DFT results

LaPt (Cmcm) | DFT-r2SCAN (remark: not checked against measurements) | Pt d contribution to the projected density of states at the Fermi level: 8 %
elementary step Mo(CO)6* + * → Mo(CO)5* + CO* on tetragonal MoSi2(112) with Si termination | harmonic transition-state theory on r²SCAN+rVV10//rev-vdW-DF2 (remark: the same calculation in rev-vdW-DF2 missed its lab check on barriers) | lg(k_fwd/s⁻¹) at 200 °C: 4.2 | lg(k_fwd/s⁻¹) at 300 °C: 5.6 | lg(k_fwd/s⁻¹) at 400 °C: 6.6 | lg(k_rev/s⁻¹) at 300 °C, site-normalised, unit coverages: 0.5 | log10 of the reactive sticking probability at 300 °C: -7.5
Ta_Hf at the 180° domain wall on (010) in polar orthorhombic Hf0.5Zr0.5O2 (space group Pca2_1), with the tetragonal pattern kept and the polar layers in register, cations ordered in planes that alternate along c, charge +1, defect at (0, 0, 0) of the non-polar parent's cell, one defect per 53 Å² of wall, wall moving with oxygen staying in its cation tetrahedron | PBEsol on r²SCAN+rVV10 geometries (remark: not checked against measurements; uncorrected for its images' field, which can attract the wall) | easier-direction activation barrier for a domain-wall step across the defect: 0.277 eV | harder-direction activation barrier for a domain-wall step across the defect: 0.325 eV | highest overall energy barrier for domain-wall motion past the defect in the easier direction: 0.312 eV | ΔE_barrier for the DW to pass the defect, overall, harder direction: 0.325 eV
adatom-reconstructed clean Ge(111)-2×2, reaction BH3(g) → BH2* + H* (dissociative adsorption; BH2 goes to the Ge rest atom and H to the Ge adatom) at an adatom and the nearest rest atom (bare Ge and bare Ge), 1.66 nm² cell | HSE06-D3(BJ)//r²SCAN+rVV10 (remark: not checked against measurements) | reactant adsorption energy (negative if bound): -1.29 eV
*SiH4 → *SiH3 + *H on Mo(110) predosed with oxygen to 10.7 atoms nm⁻², 1.12 nm² cell | harmonic transition-state theory on r²SCAN+rVV10//rev-vdW-DF2 (remark: the same calculation in rev-vdW-DF2 missed its lab check on clean surfaces' barriers; the layer has a lower arrangement that the search missed; any barrier to entering the layer is left out) | common logarithm of the reaction probability per surface collision from the gas phase at 300 °C, layer blocking not included: -0.5
single Sb atom on free-standing graphene with a C monovacancy | r²SCAN+rVV10 (remark: this method missed its lab check) | Eb at the lowest-energy site, relative to the free atom (positive = bound): 5.05 eV | energy at the penetration transition state, referenced to the free atom: 0.70 eV | most favourable site energy per Sb atom relative to bulk Sb: -2.26 eV | transition-state energy for passing through the sheet, relative to bulk Sb: 3.49 eV | ΔE_min (ref. adatom on pristine sheet): -4.88 eV | saddle-point energy for permeation through the sheet, relative to an adatom on the pristine sheet: 0.87 eV
polar o-phase (Pca21) Hf0.5Zr0.5O2 (011) film with 8 layers of metal ions and vacuum on both sides, polar axis c, Hf and Zr in alternate planes, with 2 H2O taken up on each face per 37 Å² cell | PBEsol on r²SCAN+rVV10 geometries (remark: the same calculation in r2SCAN+rVV10 missed its lab check; includes the effect of the field from its faces' net charge; it may have no barrier to the lower form; rough, as the bare film leaves this phase; only metastable) | mean H2O uptake energy per molecule, relative to the adsorbate-free film (negative if downhill): -1.139 eV
N3≡Ga• dangling bond near the Si3N4/GaN polar-face interfaces, 0.6 Å into the GaN from interface 1, the Ga face, (0001), of GaN against Si3N4, total charge 0, reaction: Ga-H + H′2 → Ga-H′ + HH′ | RPBE + transition-state theory with a kT/h prefactor (remark: one path at one site in one model; not checked against measurements) | log10 of the forward rate constant (s⁻¹) from the ZPE-corrected barrier at 125 °C: -0.9 | log10 of the forward rate constant (s⁻¹) from the ZPE-corrected barrier at 400 °C: 4.9 | decadic logarithm of the ZPVE-corrected rate constant of the reverse reaction in s⁻¹ at 125 °C: -1.0 | decadic logarithm of the ZPVE-corrected rate constant of the reverse reaction in s⁻¹ at 400 °C: 4.9
amorphous InGaZnO4 with a low mass density of 4.75 g cm⁻³, O atom (bonded to 2 In, 1 Ga and 1 Zn at 1.95 to 2.29 Å), defect-free, quenched sample 4 | LAK on r²SCAN geometries (remark: such values missed their lab check; a learned potential made the glass) | ¹⁷O QCC (C_Q): 3.08 MHz
monoclinic HfO2 (P21/c), Ru on Hf's site, charge -1, spin 1/2, about C1 symmetry, nucleus: O with 1 Ru at 2.00 Å and 2 Hf at 2.04 to 2.06 Å, 2.0 Å from the atom with the most spin | DD-PBE0 on HSE06 geometries | isotropic ¹⁷O HFCC: 0.52 MHz | axial component of the ¹⁷O hyperfine tensor, (A∥ − A_iso)/2: -4.91 MHz | ¹⁷O CQ: -3.61 MHz | local spin population from Voronoi analysis: 0.020 electrons
the gas-phase dissociative ionization e⁻ + HOBr → OH⁺ + Br + 2 e⁻ | PBE0-D3(BJ)//ωB97X-D3(BJ) (remark: not checked against measurements) | thermochemical threshold at 0 K: 15.00 eV
breakdown of CH3N(C)CH2 already adsorbed on copper (111) into CH3NC* and CH2* | rev-vdW-DF2 (remark: not checked against measurements) | reaction energy relative to isolated adsorbed species, without coadsorbate interactions: 0.03 eV
gaseous SiMe2(OSiMe3), name: dimethyl(trimethylsiloxo)silicon | ωB97M-V without VV10//ωB97X-D3(BJ) | μ: 0.77 D
InP, gallium replacing indium, neutral | r²SCAN + T-matrix and Boltzmann transport (remark: this method missed its lab check) | defect density threshold for 10% suppression of κph at T = 300 K: 1.3e+19 cm⁻³ | defect density threshold for 50% suppression of κph at T = 300 K: 1.9e+20 cm⁻³
TiN, nitrogen-vacancy-assisted migration of nitrogen-site arsenic, path: the lowest for long-range travel | RPBE (remark: a rival form or path lies close; not checked against measurements) | pressure derivative of the migration barrier, dE_m/dP: 7.1 Å^3 | dE_m/dε for in-plane biaxial strain, (001) plane (ε > 0 in tension, min. over orientations): -254 meV/% | rate of change of the diffusion barrier with equibiaxial tensile strain in the (001) plane, highest value over orientations: -144 meV/% | smallest signed change in migration barrier per unit tensile strain over all orientations, uniaxial stress along [100]: -103 meV/% | largest (most positive) strain coefficient of the migration energy among orientations, under uniaxial tension along [100]: -14 meV/%
Zn(iPr)2 adsorbed on α-cristobalite SiO2(101) with 4.9 single silanols per nm², coverage 0.61 per nm², intact | rev-vdW-DF2//r²SCAN+rVV10 (remark: the same calculation in r2SCAN+rVV10 missed its lab check) | adsorption energy (negative if bound): -0.58 eV
reaction Ta(CH3O)5(g) + 4 [AlCl3]2(g) + 7 H2(g) → Al3Ta(s) + 5 Al(CH3O)Cl2(g) + 14 HCl(g) | CCSD(T) with measured sublimation enthalpies and rev-vdW-DF2's formation energy of the solid | enthalpy change of the reaction at 298 K: 18.13 eV
CH3NCH2 adsorbed on Ni-terminated δ-Ni2Si(100) (axes b < a < c) | RPBE//rev-vdW-DF2 (remark: the same calculation in rev-vdW-DF2 missed its lab check) | adsorption energy E_ads (negative = bound): -0.82 eV | formation energy w.r.t. CH4(g) + NH3(g) + H2(g): 2.50 eV
Al(C2H5)2Cl adsorbed on the (110) facet of Al3Ti with Al as the terminating layer | detailed balance with unit sticking on r²SCAN+rVV10//rev-vdW-DF2 (remark: the same calculation in rev-vdW-DF2 missed its lab check on binding energies; some starts fell apart, so it may be short-lived) | log10(k_des/s⁻¹) at 200 °C: 4.1 | log10(k_des/s⁻¹) at 300 °C: 6.4 | log10(k_des/s⁻¹) at 400 °C: 8.0
single Pd atom adsorbed on W(211) | transition-state theory on RPBE with PBEsol's prefactor (remark: the same calculation in r2SCAN+rVV10 missed its lab check on barriers) | site-to-site jump frequency per path along the second-easiest direction at 25 °C: 0.025 s⁻¹ | site-to-site jump frequency per path along the second-easiest direction at 100 °C: 15 s⁻¹ | site-to-site jump frequency per path along the second-easiest direction at 250 °C: 21000 s⁻¹ | site-to-site jump frequency per path along the second-easiest direction at 400 °C: 1.1e+06 s⁻¹
3C-SiC, pair made of hydrogen in an interstitial position and hydrogen in an interstitial position, in its lowest form at each charge | DFT-r2SCAN (remark: not checked against measurements) | defect relaxation volume for q = 0: 8.5 Å^3 | minimum dE_f/dε over defect orientations for biaxial tensile strain in the (001) plane, charge state 0: -162 meV/% | upper bound over defect orientations of the formation energy change per unit tensile biaxial strain in the (001) plane, defect charge 0: -162 meV/% | strain sensitivity of the defect formation energy under [110] uniaxial tensile stress, signed minimum over orientations (q = 0): -125 meV/% | highest slope of formation energy vs. tensile strain among defect orientations, uniaxial stress along [110], charge 0: -47 meV/%
self-trapped holes (a peroxide at charge +2) in amorphous In-Zn oxide (In:Zn = 1:5), on atoms within a few Å of an O site at the top of the valence band, originally bonded to Zn at 1.93 Å, Zn at 1.94 Å, Zn at 1.97 Å, Zn at 2.49 Å, Fermi level at the conduction band minimum, against the perfect film | DFT-r2SCAN (remark: a learned potential made the glass; not checked against measurements, and a related check on crystals missed; a single hole may be bound too weakly; one site in one model; the holes would rather be in the valence band) | formation energy at charge +1: 0.96 eV
GaP (P63mc), inclusion of four cubically stacked layers on (0001), both faces together | LDA on r²SCAN geometries (remark: not checked against measurements) | fault energy per unit area: -93.9 mJ/m²
CF2/a-Al2O3 with 7.2 surface OH groups per nm², coverage 0.90 per nm², intact | r²SCAN+rVV10 (remark: not checked against measurements; one small patch, and a learned potential made the glass; the surface is metastable, as it has a lower form; at best metastable, as a reacted form is lower in r2SCAN+rVV10; a bond of the surface opens) | adsorption energy (negative if bound): -1.29 eV
amorphous Si3N4 (NH2: 4.3 nm⁻², NH: 4.3 nm⁻²), F atom (bonded to Si of the surface; the higher in binding energy of 2 such) of reacted F2 (split into 2 × F (on Si)), coverage 0.86 per nm² | PBEsol ΔSCF on r²SCAN+rVV10 geometries (remark: its lab check passed, but had no case like this; one small patch, and a learned potential made the glass; the surface is metastable, as it has a lower form; other products may be lower) | EB(F 1s) (adsorbate-free surface E_vac = 0, calibrated to one experimental line): 689.97 eV
reaction Ru(CH3)Cp(CO)2(g) + CH3OH(g) → Ru(s) + CpH(g) + HCHO(g) + 2 CO(g) + CH4(g) | r²SCAN+rVV10//rev-vdW-DF2 (remark: this method missed its lab check, putting depositions too far uphill) | ΔE_rxn (electronic): 2.43 eV | reaction Gibbs energy at 200 °C with all gaseous species at partial pressures of 1 bar: 0.14 eV | reaction Gibbs energy at 300 °C with all gaseous species at partial pressures of 1 bar: -0.27 eV | reaction Gibbs energy at 400 °C with all gaseous species at partial pressures of 1 bar: -0.68 eV
gaseous Cu(C2Me2), name: (2-butyne)copper | ωB97M-V//ωB97X-D3(BJ) (remark: not checked against measurements) | adiabatic ionization energy: 5.59 eV
amorphous InGaZnO_x (In/Ga/Zn molar ratio 2/3/1), O atom (bonded to 1 In and 2 Ga; 2.76 Å from the defect) at an O vacancy holding one H (charge +1; as H on metal; the missing O was bonded to 1 In and 2 Ga; nearest metals Ga at 1.7 Å, In at 2.0 Å, Ga at 2.8 Å, Ga at 2.9 Å and Ga at 3.3 Å) | DFT-r2SCAN (remark: such values missed their lab check; a learned potential made the glass) | ¹⁷O QCC (C_Q): 4.77 MHz | asymmetry parameter of the nuclear quadrupole interaction: 0.63
gaseous RuOBr, name: bromooxoruthenium | ωB97M-V//ωB97X-D3(BJ) (remark: not checked against measurements; a ground state's spin is unsure) | adiabatic ionization energy: 8.99 eV | vertical electron affinity EA_v: 2.16 eV | adiabatic electron affinity (EA_a): 2.58 eV
CH3CH2CH2 adsorbed on Co/Si-terminated CoSi2(110) | RPBE//rev-vdW-DF2 (remark: the same calculation in rev-vdW-DF2 missed its lab check) | formation energy (reference species: CH4(g), H2(g)): 2.28 eV
cyclo[CH(SiI)CHCHCHCH]* → Cp(ads) + SiI* on the Ni/Si-terminated (111) surface of NiSi | harmonic transition-state theory on optB88-vdW//rev-vdW-DF2 (remark: the same calculation in rev-vdW-DF2 missed its lab check on barriers; the barrier may be too low, as DFT didn't follow the whole path) | lg(k_fwd/s⁻¹) at 200 °C: 8.7 | lg(k_fwd/s⁻¹) at 300 °C: 9.7 | lg(k_fwd/s⁻¹) at 400 °C: 10.4 | lg(k_rev/s⁻¹) at 300 °C, site-normalised, unit coverages: 2.1
gas-phase reaction AlH2(SiH3) → AlH(SiH3) + H | a collision-limit estimate on ωB97M(2)//PBE0-D3(BJ) (remark: not checked against measurements) | log₁₀ of the upper-bound high-pressure-limit rate coefficient in s⁻¹ at 200 °C: -22.1 | log₁₀ of the upper-bound high-pressure-limit rate coefficient in s⁻¹ at 300 °C: -15.4 | log₁₀ of the upper-bound high-pressure-limit rate coefficient in s⁻¹ at 400 °C: -10.7